First-principles data

We ran HSE on SrNa2S2 (space group I4/mmm) (on the lattice of SrAg2S2) and found that its theoretical bandgap energy is 3.46 eV.

When ZrTe (space group P-6m2) (-1.5% uniaxial strain along [1-100]) is calculated with r²SCAN, the theoretical bandgap energy is 0.00 eV.

When Ta₂Se₅ (space group Pmmn, #59) ((001)-plane biaxial strain: -3%, cell clamped out of plane) is calculated with MGGAC, the theoretical lowest direct bandgap is 0.986 eV.

When NaAlSe₂ (space group I4̄2d, #122) (+0.8% uniaxial strain parallel to [110]) is calculated with SCAN+rVV10, the directionally averaged hole effective mass (harmonic mean) is 0.636 mₑ.

We ran PBE+U on Li₄NiBiO₆ (space group C2/c, #15) and found that its atomic volume is 9.9 Å3/atom.

When AlGaN₂ (space group P2₁/m, #11) is calculated with r²SCAN+D3(BJ), the atomic volume is 13.9 Å3/atom.

When CoPtCu6 (space group P-6m2) is calculated with r²SCAN+rVV10, the atomic volume is 11.9 Å3/atom.

We ran r²SCAN+rVV10+SOC on ScInS2 (space group P63/mmc) (-1% biaxial strain in the (10-10) plane) and found that its directionally averaged hole effective mass (harmonic mean) is 0.276 mₑ, its elastic strain energy is 1.670 meV per atom and its average in-plane stress (σxx + σyy)/2 (tensile > 0) is -1.228 GPa.